First-principles data

According to r²SCAN, the (132) surface of Cd4ZnTe5 in I-4 has a surface energy γ of 0.3 J/m2.

At the r²SCAN level, the TiBi2O5 (110) surface in #36 shows a surface energy γ of 0.8 J/m2.

At the r²SCAN level, the W17IrZn18N36 (10-1) surface in #1 shows a surface energy γ of 1.8 J/m2.

At the r2SCAN+rVV10 level, the γ-GaSe (0001) surface shows a surface energy γ of 0.1 J/m2.

According to r²SCAN, the (10-10) surface of Ni2Si3 in P63/mmc (no spin) has a surface energy γ of 1.6 J/m2.

According to r²SCAN, the PdMn8Sr8Na7H48 (001) surface in #1 (remark: may be polar) has a surface energy γ of 0.4 J/m2.

According to r2SCAN+rVV10, the (101) surface of PSe in P21/c has a surface energy γ of 0.1 J/m2.

According to r2SCAN+rVV10, the TcSc3 (10-11) surface in #194 (remark: perhaps lowered by a distortion) has a surface energy γ of 1.4 J/m2.

According to r²SCAN, the BiPd6Sb (001) surface in #51 has a surface energy γ of 1.0 J/m2.

At the r²SCAN level, the ordered Sn0.5Ge0.5O2 (001) surface in #14 shows a surface energy γ of 1.2 J/m2.

According to r²SCAN, the C15 Ni2Ca (331) surface in #227 (remark: perhaps lowered by a distortion) has a surface energy γ of 1.2 J/m2.

At the r2SCAN+rVV10 level, the ordered HgTe0.25Se0.75 (120) surface in #31 shows a surface energy γ of 0.2 J/m2.

At the r2SCAN+rVV10 level, the ordered Mg0.25Hg0.5Cd0.25Te (102) surface in #121 shows a surface energy γ of 0.3 J/m2.

At the r²SCAN level, the RuHfB2 (111) surface in #62 shows a surface energy γ of 2.8 J/m2.

At the r2SCAN+rVV10 level, the chalcopyrite SnBeP2 (110) surface shows a surface energy γ of 1.1 J/m2.

According to r2SCAN+rVV10, the (121) face of vysotskite (PdS) in #84 has a surface energy γ of 1.1 J/m2.

According to r²SCAN, the ZrB6 (111) surface in #221 has a surface energy γ of 0.9 J/m2.

At the r²SCAN level, the (0001) surface of CdSb2O6 in P-31m shows a surface energy γ of 0.7 J/m2.

At the r²SCAN level, the (021) surface of Ca2Ni9Ga in Cmmm shows a surface energy γ of 1.8 J/m2.

At the r2SCAN+rVV10 level, the (010) surface of Y2GeAs in Cmcm shows a surface energy γ of 1.0 J/m2.

According to r²SCAN, the GaPt4Fe3 (113) surface in #123 has a surface energy γ of 1.7 J/m2.

According to r²SCAN, the ordered Cs0.25Na0.75Li3GeO4 (001) surface in #87 (alternative slab cut) (remark: may be polar) has a surface energy γ of 1.7 J/m2.

According to r²SCAN, the Ir4Ni5 (100) surface in #139 has a surface energy γ of 2.6 J/m2.

According to r²SCAN, the AgGe2SbTe4 (10-1) surface in #6 has a surface energy γ of 0.3 J/m2.

According to r²SCAN, the (0001) surface of ZnAl2 in P-3m1 has a surface energy γ of 0.8 J/m2.

At the GGA-PBEsol level, the (001) surface of MgRh3 in Imm2 shows a surface energy γ of 2.2 J/m2.

According to r²SCAN, the ordered PbZr0.5Ti0.5O3 (001) surface in #107 has a surface energy γ of 0.8 J/m2.

At the LDA level, the In3Rh4Sc (114) surface in #139 shows a surface energy γ of 1.6 J/m2.

According to r²SCAN, the MnGa7B8F32 (1-10) surface in #1 (remark: perhaps lowered by a distortion) has a surface energy γ of 0.2 J/m2.

At the r²SCAN level, the ordered Cu2Te0.5Se2.5 (100) surface in #59 shows a surface energy γ of 0.2 J/m2.

At the r²SCAN level, the In7Zn8ScP8S8 (2-14) surface in #1 shows a surface energy γ of 0.6 J/m2.

At the r²SCAN level, the Ga3Ni4Y2 (10-11) surface in #166 (spin-restricted) shows a surface energy γ of 1.2 J/m2.